crystal; symmetry; system; functional; remark; result
La₂FeAlO₆; I4/m, tetragonal; -1.5% (001) biaxial strain; DFT (PBEsol); not the ground state; "largest spin moment on one atom 3.857 μB; mean in-plane stress, positive in tension -5.012 GPa"
Co₃NiAl₈; Pm3̄m, cubic; -; hybrid DFT (HSE06); -; volume 15 Å³ per atom
Ag₂SiS₃; Cc, monoclinic; -; DFT (r2SCAN); doubtful; hole mass (harmonic mean over directions) 1.719 m_e
ordered Ac₂NOBr₀.₅Cl₀.₅; C222, orthorhombic; -; SevenNet-0 (machine-learned potential); -; highest zone-centre vibration of the computed cell 493.9 cm⁻¹